First-principles data

With HSE06 with spin–orbit coupling, we obtain for positive charge carriers (holes) in BeGeN2 (space group Pna21, #33) a thermopower S with 1e+18 carriers/cm³ at room temperature of 556 uV/K, a thermopower S with 1e+19 carriers/cm³ at room temperature of 362 uV/K, a thermopower S with 1e+20 carriers/cm³ at room temperature of 194 uV/K and a thermopower S with 1e+21 carriers/cm³ at room temperature of 77 uV/K.
With HSE06 with spin–orbit coupling, we obtain for positive charge carriers (holes) in RbAlAs2O7 (space group P-1, #2) (remark: The holes are so heavy that they may hop rather than move in bands, which the calculation assumes) a thermopower S with 1e+18 carriers/cm³ at room temperature of 720 uV/K, a thermopower S with 1e+19 carriers/cm³ at room temperature of 522 uV/K, a thermopower S with 1e+20 carriers/cm³ at room temperature of 324 uV/K and a thermopower S with 1e+21 carriers/cm³ at room temperature of 130 uV/K.
With HSE06 with spin–orbit coupling, we obtain for mobile electrons in silver selenate (space group Fddd, #70) a thermopower S with 1e+18 carriers/cm³ at room temperature of -366 uV/K, a thermopower S with 1e+19 carriers/cm³ at room temperature of -179 uV/K and a thermopower S with 1e+20 carriers/cm³ at room temperature of -52 uV/K.
Calculations on mobile electrons in Ba3SiS5 (space group Pnma, #62) with HSE06 with spin–orbit coupling yield a thermopower S with 1e+18 carriers/cm³ at room temperature of -486 uV/K, a thermopower S with 1e+19 carriers/cm³ at room temperature of -296 uV/K, a thermopower S with 1e+20 carriers/cm³ at room temperature of -148 uV/K and a thermopower S with 1e+21 carriers/cm³ at room temperature of -63 uV/K.